## amorphous multicomponent oxide with In, Ga and Zn cations in a mole ratio of 3:2:1, O atom (bonded to 1 In and 2 Ga at 1.84 to 2.24 Å), defect-free, melt-quenched sample 6
r2SCAN with semicore states results
remark: such values missed their lab check; a learned potential made the glass
¹⁷O quadrupolar coupling constant C_Q: 5.06 MHz

## amorphous multicomponent oxide with In, Ga and Zn cations in a mole ratio of 1:4:1, O atom (of a hydroxyl; neighbours Ga at 1.85 Å (which has 4 O), Ga at 1.87 Å (5 O); H at 1.062 Å; 1.06 Å from the defect) at interstitial H (charge -1; as a hydroxyl; nearest metals Ga at 2.3 Å, Ga at 2.5 Å, Ga at 2.5 Å, Ga at 2.9 Å and In at 3.3 Å)
r²SCAN results
remark: such values missed their lab check; a learned potential made the glass; metals trap two of the electrons, and in HSE06 such forms are almost never as stable as charge +1; includes a lasting rearrangement of the glass
¹⁷O quadrupolar coupling constant C_Q: 5.19 MHz
electric field gradient asymmetry parameter: 0.13

## amorphous In-Ga-Zn oxide (In:Ga:Zn = 1:3:2), O atom (bonded to 1 In and 2 Zn; 2.85 Å from the defect) at an O vacancy (charge 0; the missing O was bonded to 2 In, 1 Ga and 1 Zn; nearest metals In at 1.8 Å, Zn at 1.9 Å, In at 2.3 Å, Zn at 3.2 Å and Ga at 3.2 Å)
LAK on r2SCAN geometries results
remark: such values missed their lab check; a learned potential made the glass; includes a lasting rearrangement of the glass
¹⁷O quadrupolar coupling constant C_Q: 3.77 MHz

## amorphous ternary oxide containing gallium and zinc in a mole ratio of 1 to 1, O atom (bonded to 2 Ga and 1 Zn at 1.80 to 1.95 Å), defect-free, melt-quenched sample 4
r2SCAN with semicore states results
remark: such values missed their lab check; a learned potential made the glass; the sign means little, as η is near 1
¹⁷O quadrupolar coupling constant C_Q: 4.67 MHz

## amorphous In-Zn oxide (In:Zn = 1:2), O atom (bonded to 2 In and 2 Zn at 1.97 to 2.27 Å), defect-free, quenched sample 3
LAK on r2SCAN geometries results
remark: such values missed their lab check; a learned potential made the glass; the sign means little, as η is near 1
¹⁷O quadrupolar coupling constant C_Q: 2.07 MHz

## glassy Ga₂O₃, O atom (bonded to 3 Ga; 2.64 Å from the defect) at an O vacancy (charge 0; the missing O was bonded to 3 Ga; nearest metals Ga at 1.6 Å, Ga at 1.6 Å, Ga at 2.7 Å, Ga at 3.1 Å and Ga at 3.6 Å)
HSE06 on r2SCAN geometries results
remark: such values missed their lab check; a learned potential made the glass
¹⁷O quadrupolar coupling constant C_Q: 5.97 MHz

## amorphous multicomponent oxide with In, Ga and Zn cations in a mole ratio of 5:1:3, O atom (bonded to 3 In and 1 Zn; 3.61 Å from the defect) at an O vacancy (charge +2; the missing O was bonded to 1 In and 3 Zn; nearest metals Zn at 2.2 Å, In at 2.2 Å, Zn at 2.3 Å, Zn at 2.3 Å and In at 2.8 Å)
LAK on r2SCAN geometries results
remark: such values missed their lab check; a learned potential made the glass
¹⁷O quadrupolar coupling constant C_Q: 2.10 MHz

## amorphous In-Ga oxide (In:Ga = 3:1), O atom (bonded to 2 In and 2 Ga; 3.25 Å from the defect) at an O vacancy holding two H (charge +2; as one H on metal and a hydroxyl; the missing O was bonded to 3 In and 1 Ga; nearest metals In at 2.1 Å, Ga at 2.2 Å, In at 2.2 Å, In at 2.5 Å and In at 3.4 Å)
LAK on r2SCAN geometries results
remark: such values missed their lab check; a learned potential made the glass
¹⁷O quadrupolar coupling constant C_Q: 0.87 MHz

## amorphous In-Ga oxide (In:Ga = 2:1), O atom (bonded to 2 In and 2 Ga; 3.31 Å from the defect) at an O vacancy (charge 0; the missing O was bonded to 1 In and 2 Ga; nearest metals In at 1.5 Å, Ga at 1.9 Å, In at 3.2 Å, Ga at 3.2 Å and Ga at 3.4 Å)
HSE06 on r2SCAN geometries results
remark: such values missed their lab check; a learned potential made the glass; includes a lasting rearrangement of the glass
¹⁷O quadrupolar coupling constant C_Q: -2.45 MHz

## amorphous ternary oxide containing gallium and zinc in a mole ratio of 1 to 2, O atom (bonded to 3 Ga; 3.73 Å from the defect) at interstitial H (charge -1; as a hydroxyl; nearest metals Ga at 2.3 Å, Zn at 2.4 Å, Ga at 2.6 Å, Ga at 2.7 Å and Zn at 2.8 Å)
HSE06 on r2SCAN geometries results
remark: such values missed their lab check; a learned potential made the glass; it may ionize in a larger cell; metals trap two of the electrons, and in HSE06 such forms are almost never as stable as charge +1
¹⁷O quadrupolar coupling constant C_Q: 6.21 MHz

## amorphous In-Ga-Zn oxide (In:Ga:Zn = 2:3:1), O atom (bonded to 2 Ga and 2 Zn; 2.85 Å from the defect) at interstitial H (charge -1; as a hydroxyl; nearest metals Zn at 2.4 Å, Ga at 2.6 Å, In at 2.7 Å, In at 2.8 Å and Ga at 3.0 Å)
r²SCAN results
remark: such values missed their lab check; a learned potential made the glass; it may ionize in a larger cell; metals trap two of the electrons, and in HSE06 such forms are almost never as stable as charge +1
¹⁷O quadrupolar coupling constant C_Q: -1.68 MHz
electric field gradient asymmetry parameter: 0.77

## amorphous multicomponent oxide with In, Ga and Zn cations in a mole ratio of 3:1:1, O atom (bonded to 2 In and 2 Zn; to 1 In and 2 Zn without the defect; 2.81 Å from the defect) at an O vacancy holding one H (charge +1; as H on metal; the missing O was bonded to 2 In and 2 Zn; nearest metals Zn at 1.5 Å, In at 2.2 Å, In at 2.3 Å, Zn at 2.3 Å and Zn at 3.4 Å)
HSE06 on r2SCAN geometries results
remark: such values missed their lab check; a learned potential made the glass
¹⁷O quadrupolar coupling constant C_Q: 3.83 MHz

## amorphous multicomponent oxide with In, Ga and Zn cations in a mole ratio of 1:3:6, O atom (bonded to 2 Ga and 1 Zn; 2.91 Å from the defect) at interstitial H (charge +1; as a hydroxyl; nearest metals Zn at 2.3 Å, Zn at 2.4 Å, Ga at 2.5 Å, Zn at 2.6 Å and Ga at 2.7 Å)
LAK on r2SCAN geometries results
remark: such values missed their lab check; a learned potential made the glass
¹⁷O quadrupolar coupling constant C_Q: 4.45 MHz

## amorphous multicomponent oxide with In, Ga and Zn cations in a mole ratio of 2:1:2, O atom (bonded to 1 In and 3 Zn; 3.97 Å from the defect) at an O vacancy holding one H (charge -1; as H on metal; the missing O was bonded to 3 In and 1 Ga; nearest metals Ga at 1.8 Å, In at 2.2 Å, In at 2.4 Å, In at 2.5 Å and Ga at 3.4 Å)
LAK on r2SCAN geometries results
remark: such values missed their lab check; a learned potential made the glass; it may ionize in a larger cell; metals trap two of the electrons, and in HSE06 such forms are almost never as stable as charge +1
¹⁷O quadrupolar coupling constant C_Q: 1.14 MHz

## amorphous multicomponent oxide with In, Ga and Zn cations in a mole ratio of 2:1:3, O atom (bonded to 4 Zn; 3.37 Å from the defect) at an O vacancy holding two H (charge 0; as two H on metals; the missing O was bonded to 3 In and 1 Zn; nearest metals In at 2.0 Å, In at 2.1 Å, Zn at 2.5 Å, In at 2.6 Å and Zn at 3.2 Å)
r²SCAN results
remark: such values missed their lab check; a learned potential made the glass; the sign means little, as η is near 1
¹⁷O quadrupolar coupling constant C_Q: 1.85 MHz
electric field gradient asymmetry parameter: 0.93

## amorphous ternary oxide containing indium and gallium in a mole ratio of 1 to 2, O atom (bonded to 3 In; 3.08 Å from the defect) at an O vacancy holding one H (charge +1; as H on metal; the missing O was bonded to 1 In and 2 Ga; nearest metals Ga at 1.7 Å, In at 2.2 Å, Ga at 2.4 Å, In at 3.2 Å and Ga at 3.6 Å)
r²SCAN results
remark: such values missed their lab check; a learned potential made the glass
¹⁷O quadrupolar coupling constant C_Q: 3.99 MHz
electric field gradient asymmetry parameter: 0.12